First-principles data

formula & space group & system & functional & remark & result & expt. \\
\hline
sodium hexafluorostannate(IV) (Na$_2$SnF$_6$) & P$\bar{3}$1m, no. 162 & - & r2SCAN+D3(BJ)-ATM & - & formation energy per atom -2.96 eV/atom & - \\
Al$_5$CoTa & P4/mmm, no. 123 & - & EAM (force field) & doubtful: it relaxed to a cell whose proportions differ from the given one's by over 8% & elastic constant C$_{44}$ 32.88 GPa; Poisson's ratio ν$_H$ in the Hill approximation 0.381; isotropic aggregate V$_P$ 4.090 km s⁻¹; polycrystalline shear wave velocity 1.792 km s⁻¹; Debye temperature from elastic constants 234.9 K & - \\
Ga2AlSb3 & Cmc21 & - & HSE06 & - & calculated E$_g$^dir 1.008 eV & - \\
lead diselenide (PbSe$_2$) & I4/mcm, no. 140 & - & sX-LDA & - & cell volume per atom 25.9 Å³ per atom & - \\
IrLaSr & P3m1, no. 156 & - & LDA+SOC & - & density of electronic states g(E) within roughly 0.2 eV on either side of the Fermi level 0.509 states/eV per atom & - \\
aluminum orthoniobate (AlNbO$_4$) & F$\bar{4}$3m, no. 216 & under 8 GPa pressure & LDA & - & low-frequency dielectric constant 3.9 & AlNbO4 (C2/m) at ambient pressure: static permittivity = 12 (ceramic, at microwave frequency) \\
m-gallium monotelluride & - & uniaxial strain ε = +3% along [010] & r2SCAN+D3(BJ) & - & strain energy 5.443 meV per atom; axial stress under uniaxial loading (tensile positive) 1.863 GPa & - \\
MgAs$_2$O$_6$ & P$\bar{3}$1m, no. 162 & - & PBEsol & - & lowest optical-branch frequency at the BZ center (negative for an imaginary mode) 190.7 cm-1; average electronic part of the relative permittivity 3.730; average κ$_L$ at 300 K 17.05 W m-1 K-1; κ$_L$ (⊥ c, 300 K) 21.61 W m-1 K-1; κ$_L$,c(300 K) 7.932 W m-1 K-1; mean phonon thermal conductivity κ$_{ph}$ at 300 K, excluding phonon-isotope scattering 17.18 W m-1 K-1 & - \\